Computed values

Rh2NiMg6 in P4_2/mnm, tetragonal; r²SCAN; mean atoms-in-molecules (AIM) charge on Mg 1.48 e; mean atoms-in-molecules (AIM) charge on Ni -1.74 e; mean atoms-in-molecules (AIM) charge on Rh -3.56 e
NiNa2S2 in Cmc2_1, orthorhombic; r²SCAN; mean atoms-in-molecules (AIM) charge on Na 0.85 e; mean atoms-in-molecules (AIM) charge on Ni 0.41 e; mean atoms-in-molecules (AIM) charge on S -1.05 e
Sr2Pd6As3 in P-62m; r²SCAN; mean atoms-in-molecules (AIM) charge on Sr 1.42 e; mean atoms-in-molecules (AIM) charge on Pd -0.29 e; mean atoms-in-molecules (AIM) charge on As -0.36 e
La2RhIn6Sn2 in P4/mmm; r²SCAN; mean atoms-in-molecules (AIM) charge on La 1.28 e; mean atoms-in-molecules (AIM) charge on Rh -0.98 e; mean atoms-in-molecules (AIM) charge on In -0.03 e; mean atoms-in-molecules (AIM) charge on Sn -0.70 e
NiMoTiHf in F-43m, cubic; r²SCAN; mean atoms-in-molecules (AIM) charge on Hf 1.19 e; mean atoms-in-molecules (AIM) charge on Ti 1.25 e; mean atoms-in-molecules (AIM) charge on Mo -1.23 e; mean atoms-in-molecules (AIM) charge on Ni -1.20 e
FeNi3 in I4/mmm; r²SCAN; mean atoms-in-molecules (AIM) charge on Fe 0.50 e; mean atoms-in-molecules (AIM) charge on Ni -0.17 e
Fe4WV3Zr4 in Amm2, orthorhombic; r²SCAN; mean atoms-in-molecules (AIM) charge on Zr 1.25 e; mean atoms-in-molecules (AIM) charge on V 0.13 e; mean atoms-in-molecules (AIM) charge on W -1.59 e; mean atoms-in-molecules (AIM) charge on Fe -0.95 e
Pd5SnBi in P4/mmm; r²SCAN; mean atoms-in-molecules (AIM) charge on Pd -0.28 e; mean atoms-in-molecules (AIM) charge on Sn 0.78 e; mean atoms-in-molecules (AIM) charge on Bi 0.62 e
C30H22Co2N4O10 in P-1, triclinic; r²SCAN+rVV10; mean atoms-in-molecules (AIM) charge on N -1.33 e; mean atoms-in-molecules (AIM) charge on H 0.19 e; mean atoms-in-molecules (AIM) charge on Co 1.40 e; mean atoms-in-molecules (AIM) charge on C 0.36 e; mean atoms-in-molecules (AIM) charge on O -1.26 e
Sn6Fe4Sr in Fmm2, orthorhombic; r²SCAN; mean atoms-in-molecules (AIM) charge on Sr 1.33 e; mean atoms-in-molecules (AIM) charge on Fe -0.02 e; mean atoms-in-molecules (AIM) charge on Sn -0.21 e
Sc3P in Cmcm; r²SCAN; mean atoms-in-molecules (AIM) charge on Sc 0.80 e; mean atoms-in-molecules (AIM) charge on P -2.39 e
Sr2PtAu3Sn4 in P-4m2; r²SCAN; mean atoms-in-molecules (AIM) charge on Sr 1.46 e; mean atoms-in-molecules (AIM) charge on Pt -1.12 e; mean atoms-in-molecules (AIM) charge on Au -1.06 e; mean atoms-in-molecules (AIM) charge on Sn 0.35 e
AgC5O3NH4S in C2; r²SCAN+rVV10; mean atoms-in-molecules (AIM) charge on Ag 0.72 e; mean atoms-in-molecules (AIM) charge on C 0.17 e; mean atoms-in-molecules (AIM) charge on O -1.39 e; mean atoms-in-molecules (AIM) charge on N -1.30 e; mean atoms-in-molecules (AIM) charge on H 0.12 e; mean atoms-in-molecules (AIM) charge on S 3.43 e
C16H8Cl2CuN2O4 in P21; r²SCAN+rVV10; mean atoms-in-molecules (AIM) charge on N -1.33 e; mean atoms-in-molecules (AIM) charge on H 0.12 e; mean atoms-in-molecules (AIM) charge on Cu 1.13 e; mean atoms-in-molecules (AIM) charge on C 0.36 e; mean atoms-in-molecules (AIM) charge on O -1.18 e; mean atoms-in-molecules (AIM) charge on Cl -0.24 e
Ba6Sr3Ca2 in C2/m; r²SCAN; mean atoms-in-molecules (AIM) charge on Ba 0.29 e; mean atoms-in-molecules (AIM) charge on Sr -0.18 e; mean atoms-in-molecules (AIM) charge on Ca -0.52 e
Ba5Zn3 in P4/mmm; r²SCAN+rVV10; mean atoms-in-molecules (AIM) charge on Ba 0.81 e; mean atoms-in-molecules (AIM) charge on Zn -1.35 e
Y2Ru2Zn in Immm; r²SCAN; mean atoms-in-molecules (AIM) charge on Y 1.57 e; mean atoms-in-molecules (AIM) charge on Ru -1.43 e; mean atoms-in-molecules (AIM) charge on Zn -0.29 e
Au2Pd3Mn2 in C2/m, monoclinic; r²SCAN; mean atoms-in-molecules (AIM) charge on Mn 0.99 e; mean atoms-in-molecules (AIM) charge on Pd -0.32 e; mean atoms-in-molecules (AIM) charge on Au -0.51 e
MnCu2RbCl8 in P-1, triclinic; r²SCAN+U+rVV10; mean atoms-in-molecules (AIM) charge on Rb 0.89 e; mean atoms-in-molecules (AIM) charge on Cu 1.02 e; mean atoms-in-molecules (AIM) charge on Mn 1.61 e; mean atoms-in-molecules (AIM) charge on Cl -0.57 e
Bi3Pd3Sr2 in Immm, orthorhombic; r²SCAN+rVV10; mean atoms-in-molecules (AIM) charge on Sr 1.43 e; mean atoms-in-molecules (AIM) charge on Pd -0.63 e; mean atoms-in-molecules (AIM) charge on Bi -0.33 e
Ru2HfSc2 in Cmmm, orthorhombic; r²SCAN; mean atoms-in-molecules (AIM) charge on Sc 1.19 e; mean atoms-in-molecules (AIM) charge on Hf 1.56 e; mean atoms-in-molecules (AIM) charge on Ru -1.97 e
Ag5Cl2F5 in P-1; r²SCAN; mean atoms-in-molecules (AIM) charge on Ag 0.89 e; mean atoms-in-molecules (AIM) charge on Cl -0.46 e; mean atoms-in-molecules (AIM) charge on F -0.71 e
CuRuMg4La2 in Amm2, orthorhombic; r²SCAN; mean atoms-in-molecules (AIM) charge on La 1.03 e; mean atoms-in-molecules (AIM) charge on Mg 0.96 e; mean atoms-in-molecules (AIM) charge on Ru -3.37 e; mean atoms-in-molecules (AIM) charge on Cu -2.53 e
Rh3PdSe8 in C2/m, monoclinic; r²SCAN+rVV10; mean atoms-in-molecules (AIM) charge on Pd 0.27 e; mean atoms-in-molecules (AIM) charge on Rh 0.31 e; mean atoms-in-molecules (AIM) charge on Se -0.15 e
ordered Na0.75Li0.25At in Cmmm, orthorhombic; r²SCAN+rVV10; mean atoms-in-molecules (AIM) charge on Na 0.86 e; mean atoms-in-molecules (AIM) charge on Li 0.91 e; mean atoms-in-molecules (AIM) charge on At -0.87 e
Pd3Pt in I4/mmm; r²SCAN; mean atoms-in-molecules (AIM) charge on Pd 0.07 e; mean atoms-in-molecules (AIM) charge on Pt -0.21 e
Co19La5 in R-3m, rhombohedral; r²SCAN; mean atoms-in-molecules (AIM) charge on La 1.29 e; mean atoms-in-molecules (AIM) charge on Co -0.34 e
ZnAgCuTi in F-43m, cubic; r²SCAN; mean atoms-in-molecules (AIM) charge on Ti 1.39 e; mean atoms-in-molecules (AIM) charge on Cu -0.58 e; mean atoms-in-molecules (AIM) charge on Ag -0.83 e; mean atoms-in-molecules (AIM) charge on Zn 0.02 e
CoSrIO6 in P312, trigonal; r²SCAN; mean atoms-in-molecules (AIM) charge on Sr 1.72 e; mean atoms-in-molecules (AIM) charge on Co 1.52 e; mean atoms-in-molecules (AIM) charge on I 3.56 e; mean atoms-in-molecules (AIM) charge on O -1.13 e
CdY2S4 thiospinel; r²SCAN+rVV10; mean atoms-in-molecules (AIM) charge on Y 2.04 e; mean atoms-in-molecules (AIM) charge on Cd 1.01 e; mean atoms-in-molecules (AIM) charge on S -1.27 e
ordered Mg0.2Zn0.8 in Cmcm, orthorhombic; r²SCAN; mean atoms-in-molecules (AIM) charge on Mg 1.59 e; mean atoms-in-molecules (AIM) charge on Zn -0.40 e
GaRhCoV in F-43m, cubic; r²SCAN; mean atoms-in-molecules (AIM) charge on V 1.15 e; mean atoms-in-molecules (AIM) charge on Co -0.21 e; mean atoms-in-molecules (AIM) charge on Rh -1.18 e; mean atoms-in-molecules (AIM) charge on Ga 0.24 e